{"formula": "Mg4NiRh3", "sg": "R-3m", "xc": "r2SCAN meta-GGA", "interband part of Im ε(ω) at a photon energy of 3 eV": 8.2, "interband part of Im ε(ω) at a photon energy of 5 eV": 5.9}
{"formula": "cubic AgPt2S4", "sg": "Fd-3m", "xc": "r2SCAN meta-GGA", "interband part of Im ε(ω) at a photon energy of 0.5 eV": 20, "interband part of Im ε(ω) at a photon energy of 0.75 eV": 12, "interband part of Im ε(ω) at a photon energy of 1 eV": 3.9, "interband part of Im ε(ω) at a photon energy of 1.25 eV": 0.85, "interband part of Im ε(ω) at a photon energy of 1.5 eV": 0.24, "interband part of Im ε(ω) at a photon energy of 2 eV": 10}
{"formula": "tetragonal Co5Fe", "sg": "P4/mmm", "xc": "r2SCAN meta-GGA", "interband part of Im ε(ω) at a photon energy of 0.5 eV": 58, "interband part of Im ε(ω) at a photon energy of 0.75 eV": 36, "interband part of Im ε(ω) at a photon energy of 1 eV": 26, "interband part of Im ε(ω) at a photon energy of 1.25 eV": 21, "interband part of Im ε(ω) at a photon energy of 1.5 eV": 20, "interband part of Im ε(ω) at a photon energy of 2 eV": 22}
{"formula": "cubic BPd6Y2", "sg": "Fm-3m", "xc": "r2SCAN meta-GGA", "interband part of Im ε(ω) at a photon energy of 0.5 eV": 74, "interband part of Im ε(ω) at a photon energy of 0.75 eV": 53, "interband part of Im ε(ω) at a photon energy of 1 eV": 28, "interband part of Im ε(ω) at a photon energy of 1.25 eV": 19, "interband part of Im ε(ω) at a photon energy of 1.5 eV": 18, "interband part of Im ε(ω) at a photon energy of 2 eV": 19}
{"formula": "tetragonal Cu2GaMgS4", "sg": "I-42m", "xc": "r2SCAN meta-GGA", "interband part of Im ε(ω) at a photon energy of 0.5 eV": 12, "interband part of Im ε(ω) at a photon energy of 0.75 eV": 4.7, "interband part of Im ε(ω) at a photon energy of 1 eV": 1.0, "interband part of Im ε(ω) at a photon energy of 1.25 eV": 0.49, "interband part of Im ε(ω) at a photon energy of 1.5 eV": 0.56, "interband part of Im ε(ω) at a photon energy of 2 eV": 1.0}
{"formula": "rhombohedral MgSb3Zn3", "sg": "R-3", "xc": "r2SCAN meta-GGA", "interband part of Im ε(ω) at a photon energy of 0.5 eV": 23, "interband part of Im ε(ω) at a photon energy of 0.75 eV": 16, "interband part of Im ε(ω) at a photon energy of 1 eV": 10, "interband part of Im ε(ω) at a photon energy of 1.25 eV": 8.7, "interband part of Im ε(ω) at a photon energy of 1.5 eV": 7.1, "interband part of Im ε(ω) at a photon energy of 2 eV": 9.7}
{"formula": "AgBi3", "sg": "Imm2", "xc": "r²SCAN+rVV10", "interband part of Im ε(ω) at a photon energy of 3 eV": 13, "interband part of Im ε(ω) at a photon energy of 5 eV": 5.0}
{"formula": "tetragonal Co6SiV", "sg": "P4/mmm", "xc": "r2SCAN meta-GGA", "interband part of Im ε(ω) at a photon energy of 3 eV": 20, "interband part of Im ε(ω) at a photon energy of 5 eV": 7.3}
{"formula": "orthorhombic ClIn2Te", "sg": "Pmmn", "xc": "r²SCAN+rVV10", "interband part of Im ε(ω) at a photon energy of 0.5 eV": 2.0, "interband part of Im ε(ω) at a photon energy of 0.75 eV": 1.5, "interband part of Im ε(ω) at a photon energy of 1 eV": 0.86, "interband part of Im ε(ω) at a photon energy of 1.25 eV": 1.9, "interband part of Im ε(ω) at a photon energy of 1.5 eV": 4.7, "interband part of Im ε(ω) at a photon energy of 2 eV": 8.8}
{"formula": "Sc2Pt2GaAl3", "sg": "Cm", "xc": "r2SCAN meta-GGA", "interband part of Im ε(ω) at a photon energy of 0.5 eV": 39, "interband part of Im ε(ω) at a photon energy of 0.75 eV": 30, "interband part of Im ε(ω) at a photon energy of 1 eV": 24, "interband part of Im ε(ω) at a photon energy of 1.25 eV": 24, "interband part of Im ε(ω) at a photon energy of 1.5 eV": 31, "interband part of Im ε(ω) at a photon energy of 2 eV": 19}
{"formula": "tetragonal Nb5PtRh4", "sg": "P4/mmm", "xc": "r2SCAN meta-GGA", "interband part of Im ε(ω) at a photon energy of 3 eV": 19, "interband part of Im ε(ω) at a photon energy of 5 eV": 15}
{"formula": "orthorhombic CuY2Zn2", "sg": "Immm", "xc": "r2SCAN meta-GGA", "interband part of Im ε(ω) at a photon energy of 0.5 eV": 61, "interband part of Im ε(ω) at a photon energy of 0.75 eV": 52, "interband part of Im ε(ω) at a photon energy of 1 eV": 45, "interband part of Im ε(ω) at a photon energy of 1.25 eV": 30, "interband part of Im ε(ω) at a photon energy of 1.5 eV": 24, "interband part of Im ε(ω) at a photon energy of 2 eV": 15}
{"formula": "ZrRhPtZn", "sg": "I-4m2", "xc": "r2SCAN meta-GGA", "interband part of Im ε(ω) at a photon energy of 3 eV": 14, "interband part of Im ε(ω) at a photon energy of 5 eV": 12}
{"formula": "cubic AuBa3Ca", "sg": "Pm-3m", "xc": "r2SCAN meta-GGA", "interband part of Im ε(ω) at a photon energy of 3 eV": 2.8, "interband part of Im ε(ω) at a photon energy of 5 eV": 3.6}
{"formula": "orthorhombic AgIn5Sc2", "sg": "Pbam", "xc": "r2SCAN meta-GGA", "interband part of Im ε(ω) at a photon energy of 0.5 eV": 54, "interband part of Im ε(ω) at a photon energy of 0.75 eV": 36, "interband part of Im ε(ω) at a photon energy of 1 eV": 36, "interband part of Im ε(ω) at a photon energy of 1.25 eV": 40, "interband part of Im ε(ω) at a photon energy of 1.5 eV": 42, "interband part of Im ε(ω) at a photon energy of 2 eV": 29}
{"formula": "monoclinic CuHf2P", "sg": "P2_1/m", "xc": "r2SCAN meta-GGA", "interband part of Im ε(ω) at a photon energy of 3 eV": 13, "interband part of Im ε(ω) at a photon energy of 5 eV": 11}
{"formula": "orthorhombic CeIn2Ru", "sg": "Cmcm", "xc": "r2SCAN meta-GGA", "interband part of Im ε(ω) at a photon energy of 3 eV": 14, "interband part of Im ε(ω) at a photon energy of 5 eV": 10}
{"formula": "tetragonal AuIrNSr2", "sg": "P4/mmm", "xc": "r2SCAN meta-GGA", "interband part of Im ε(ω) at a photon energy of 3 eV": 6.7, "interband part of Im ε(ω) at a photon energy of 5 eV": 3.5}
{"formula": "La3Pd4Si2", "sg": "C2/m", "xc": "r2SCAN meta-GGA", "interband part of Im ε(ω) at a photon energy of 0.5 eV": 70, "interband part of Im ε(ω) at a photon energy of 0.75 eV": 46, "interband part of Im ε(ω) at a photon energy of 1 eV": 32, "interband part of Im ε(ω) at a photon energy of 1.25 eV": 26, "interband part of Im ε(ω) at a photon energy of 1.5 eV": 23, "interband part of Im ε(ω) at a photon energy of 2 eV": 12}
{"formula": "orthorhombic As2BaNi", "sg": "Fmm2", "xc": "r2SCAN meta-GGA", "interband part of Im ε(ω) at a photon energy of 0.5 eV": 23, "interband part of Im ε(ω) at a photon energy of 0.75 eV": 19, "interband part of Im ε(ω) at a photon energy of 1 eV": 15, "interband part of Im ε(ω) at a photon energy of 1.25 eV": 13, "interband part of Im ε(ω) at a photon energy of 1.5 eV": 12, "interband part of Im ε(ω) at a photon energy of 2 eV": 8.4}
{"formula": "cubic NTa3Ti3", "sg": "Fd-3m", "xc": "r2SCAN meta-GGA", "interband part of Im ε(ω) at a photon energy of 3 eV": 19, "interband part of Im ε(ω) at a photon energy of 5 eV": 10}
{"formula": "triclinic B3C4Y4", "sg": "P-1", "xc": "r2SCAN meta-GGA", "interband part of Im ε(ω) at a photon energy of 3 eV": 7.8, "interband part of Im ε(ω) at a photon energy of 5 eV": 5.4}
{"formula": "monoclinic BIrZn", "sg": "P2_1/m", "xc": "r2SCAN meta-GGA", "interband part of Im ε(ω) at a photon energy of 3 eV": 11, "interband part of Im ε(ω) at a photon energy of 5 eV": 12}
{"formula": "rhombohedral ordered Y2ZnGa0.5Al0.5", "sg": "R-3m", "xc": "r2SCAN meta-GGA", "interband part of Im ε(ω) at a photon energy of 3 eV": 17, "interband part of Im ε(ω) at a photon energy of 5 eV": 5.1}